Computed values

When a C atom (bonded to H, 2 C and Mo, and to Mo of the surface; C-C 1.43 to 1.48 Å, C-Mo 2.24 Å, C-surface Mo 2.32 Å) of intact adsorbed Mo(C6H6)2 on bare Mo(110) (coverage 0.89 per nm²) is calculated with PBEsol ΔSCF on r2SCAN+rVV10 geometries (remark: its lab check passed, but had no case like this; partly dissociated, with a bond stretched by over 18%; at best metastable, as a reacted form is lower), the binding energy of the C 1s photoemission line (zero at the Fermi level, calibrated using one measured line) is 284.81 eV.
When the etch step (*O)3SiF + MeOH(g) → (*O)2SiF(OCH3) + *OH (MeOH breaking the Si-O back bond) on amorphous SiO2 with 4.1 OH per nm² (at the Si that starts bonded to F at 1.58, O at 1.60, O at 1.61 and O at 1.63 Å, whose 1.63 Å bond breaks, 1.45 nm² cell) is calculated with transition-state theory on RPBE//r2SCAN+rVV10 (remark: r2SCAN+rVV10 missed its lab check on barriers; one patch of a glass that a learned potential made; one site of one small amorphous model; the reference surface relaxed to a lower form; the surface is metastable, as it has a lower form), the log10(r/s⁻¹) for barrier crossing per vacant site from the gas at 1 Torr and 25 °C is -21.1, the log10(r/s⁻¹) for barrier crossing per vacant site from the gas at 1 Torr and 250 °C is -11.5 and the log10(r/s⁻¹) for barrier crossing per vacant site from the gas at 1 Torr and 600 °C is -6.3.
We ran LAK on r2SCAN geometries on an O atom (neighbours Ga at 1.85 Å (which has 4 O), Ga at 1.87 Å (3 O), Zn at 1.99 Å (4 O); 2.69 Å from the defect) at an O vacancy (charge +1; the missing O was bonded to 1 In, 1 Ga and 2 Zn; nearest metals Ga at 1.8 Å, In at 2.1 Å, Zn at 2.3 Å, Zn at 2.5 Å and In at 3.6 Å) in non-crystalline InGaZnO4 formed by cooling at 270 kelvin per picosecond (remark: a learned potential made the glass; this form is never the stable one in HSE06) and found that its site-projected s spin magnetisation (PAW sphere) is 0.005 electrons and its atomic p spin population (PAW sphere) is 0.043 electrons.
We ran r2SCAN+rVV10 on CF4 adsorbate on hydroxylated monoclinic HfO2(-111) with surface densities of 2.3 nm⁻² terminal OH, 2.3 nm⁻² bridging OH and 2.3 nm⁻² H2O (adsorbed as the whole molecule, 0.76 per square nanometre) and found that its q_ads (Bader, net) is -0.03 e and its vacuum level shift upon adsorption is -0.09 eV.